Task: estimate the MACE-MPA-0 (machine-learned potential) result for ordered In0.5Al0.5Sb in R3m (ε_biax = +1.5% in the (0001) plane, all other strains zero).
Answer: lowest optical-branch frequency at the BZ center (negative for an imaginary mode) 41.84 cm-1

Task: estimate the SevenNet-0 (machine-learned potential) result for Ir2CuMnLaAs12 in P-1.
Answer: lowest optical-branch frequency at the BZ center (negative for an imaginary mode) 38.22 cm-1